{"formula": "In5AlAs3Sb3", "sg": "Amm2", "xc": "r2SCAN meta-GGA", "remark": "doubtful: this method may have relaxed the cell to another structure than the given one", "electronic DOS in a window of about ±0.4 eV centered on the Fermi energy [states/eV per atom]": 0.341}
{"formula": "Ni₉TiYZr", "sg": "R3m, No. 160", "case": "-2% biaxial strain in the (0001) plane", "xc": "DFT (PBEsol)", "electronic DOS in a window of about ±0.4 eV centered on the Fermi energy [states/eV per atom]": 1.049, "strain energy Es [meV/atom]": 11.82, "average in-plane normal stress (+ tensile, − compressive) [GPa]": -7.762}
{"formula": "AsGaNSb", "sg": "Pmm2, No. 25", "xc": "DFT (PBEsol)", "remark": "doubtful", "electronic DOS in a window of about ±0.4 eV centered on the Fermi energy [states/eV per atom]": 0.315}
{"formula": "Mo₂Se₈TiW", "sg": "P3m1, No. 156", "case": "+3.6% uniaxial strain along [11-20], other dimensions held", "xc": "DFT-LDA", "electronic DOS in a window of about ±0.4 eV centered on the Fermi energy [states/eV per atom]": 0.168}
{"formula": "CrPd2", "sg": "Fmmm", "xc": "DFT (PBEsol)", "electronic DOS in a window of about ±0.4 eV centered on the Fermi energy [states/eV per atom]": 0.860, "maximum spin magnetic moment on a single atom [μB]": 2.424}
{"formula": "Al₂CuO₄ spinel", "case": "+0.5% uniaxial strain along [111]", "xc": "r2SCAN meta-GGA", "remark": "doubtful: the cells may be in different spin or electronic states, so their differences needn't come from the stated change", "electronic DOS in a window of about ±0.4 eV centered on the Fermi energy [states/eV per atom]": 0.420, "spin polarization near the Fermi level [%]": -96.05, "maximum spin magnetic moment on a single atom [μB]": 0.671}
{"formula": "Fe₂HfPd₉", "sg": "P4/mmm, No. 123", "case": "-1% biaxial strain in the (110) plane", "xc": "r2SCAN meta-GGA", "electronic DOS in a window of about ±0.4 eV centered on the Fermi energy [states/eV per atom]": 0.610, "spin polarization near the Fermi level [%]": -28.42, "maximum spin magnetic moment on a single atom [μB]": 3.543}
{"formula": "NbS₄Se₄W₃", "sg": "P-6m2, No. 187", "xc": "TM", "electronic DOS in a window of about ±0.4 eV centered on the Fermi energy [states/eV per atom]": 0.224}
{"formula": "Co₂Lu₂Mg₃Y₂", "sg": "P2/m, No. 10", "xc": "r2SCAN meta-GGA", "electronic DOS in a window of about ±0.4 eV centered on the Fermi energy [states/eV per atom]": 0.812}
{"formula": "InLa₂Te", "sg": "R-3m, No. 166", "case": "R-3m order", "xc": "DFT (PBEsol)", "electronic DOS in a window of about ±0.4 eV centered on the Fermi energy [states/eV per atom]": 0.645}
{"formula": "Cr3Hf2Ta3C8", "sg": "P2/m", "xc": "HSE12s", "electronic DOS in a window of about ±0.4 eV centered on the Fermi energy [states/eV per atom]": 0.155, "spin polarization near the Fermi level [%]": 27.63, "maximum spin magnetic moment on a single atom [μB]": 2.586}
{"formula": "Ba₂CuFeO₃S", "sg": "P4/nmm, No. 129", "case": "-3.6% biaxial strain in the (100) plane, other dimensions held", "xc": "LAK", "electronic DOS in a window of about ±0.4 eV centered on the Fermi energy [states/eV per atom]": 0.082, "spin polarization near the Fermi level [%]": -27.83, "maximum spin magnetic moment on a single atom [μB]": 4.052}
{"formula": "Ag₂Au₃CuIn₄Sn₂", "sg": "C2, No. 5", "xc": "HSE06 hybrid DFT", "remark": "doubtful: a label or description may not fit the structure that was computed", "electronic DOS in a window of about ±0.4 eV centered on the Fermi energy [states/eV per atom]": 0.363}
{"formula": "N₇Ru₃Ti₂Zr₂", "sg": "R3m, No. 160", "case": "-1.5% biaxial strain in the (0001) plane, other dimensions held", "xc": "HSE06 hybrid DFT", "electronic DOS in a window of about ±0.4 eV centered on the Fermi energy [states/eV per atom]": 0.137, "strain energy Es [meV/atom]": 11.84, "average in-plane normal stress (+ tensile, − compressive) [GPa]": -12.73}
{"formula": "Au₅Cu₅Sn₂", "sg": "P2, No. 3", "case": "at 2.5 GPa", "xc": "BEEF-vdW", "electronic DOS in a window of about ±0.4 eV centered on the Fermi energy [states/eV per atom]": 0.281}
{"formula": "In₇La₄Li₂MgPt₂", "sg": "P1, No. 1", "case": "-0.5% biaxial strain in the (001) plane", "xc": "DFT (PBEsol)", "electronic DOS in a window of about ±0.4 eV centered on the Fermi energy [states/eV per atom]": 0.624, "strain energy Es [meV/atom]": 0.371, "average in-plane normal stress (+ tensile, − compressive) [GPa]": -0.541}